[r2SCAN] ZrMo2 on O-terminated diamond(110): interface energy = -2.44 J/m²
[r2SCAN] Ti2Ga/3C-SiC (001) Schottky junction: interface energy = 1.22 J/m²
[r2SCAN with HSE06 band edges] Pd2B/GaAs (110) Schottky junction (remark: this method failed its lab check): electron barrier = 0.67 eV, hole barrier = 0.56 eV
[HSE06 with r2SCAN's spin-orbit shift] MgAl2Se4/GeS vdW heterojunction: calculated lower sheet's gap = 2.380 eV, calculated upper sheet's gap = 2.101 eV
[HSE06+SOC] AlN–AlxGa1−xN (x = 0.625) heterointerface on a (10−10) AlN substrate (remark: this method failed a lab check: barrier for holes): hole barrier from the first layer into the second = -0.377 eV
[r2SCAN+rVV10] P6/mmm TaB2(10-11) on Immm Nb3B4(001): work of separation = 3.93 J/m², shortest distance across = 2.24 Å, contact potential = 0.44 eV
[dielectric-dependent PBE0] amorphous Sm0.9Ti0.1O1.33N0.15 on 4H-SiC (remark: a learned potential made the glass; 4f levels left out): calculated insulator gap = 3.987 eV
[r2SCAN+rVV10 with HSE06 band edges] PbBi2Te4/HfS3 vdW heterojunction (remark: this method failed a lab check: barrier for holes): hole barrier from the lower sheet into the upper = -0.988 eV
[r2SCAN+rVV10 with HSE06 band edges] Pnma SrCaSn (001) with a R-3m Bi4Se3 (0001) overlayer (remark: this method failed a lab check: a barrier's change between two metals on one substrate): electron barrier = 0.57 eV, hole barrier = 0.05 eV
[r2SCAN+rVV10 with HSE06 band edges] Pnma P2O5 (100) deposited on F-43m BeTe (110): valence offset (film less substrate) = -6.07 eV, conduction offset (film less substrate) = -0.84 eV
[r2SCAN+rVV10 with HSE06 band edges] P-4m2 InGaAs2(100) [zincblende (110)] on Fm-3m MnO(100): valence offset (film less substrate) = 0.79 eV, conduction offset (film less substrate) = -1.66 eV
[r2SCAN+rVV10] F-43m GaSb (110) deposited on F-43m ZnTe (110): valence offset (film less substrate) = 0.66 eV [measured: the interface of GaSb with ZnTe: valence band offset = 0.34 eV (in size, crystalline ZnTe on GaSb(110), photoemission)]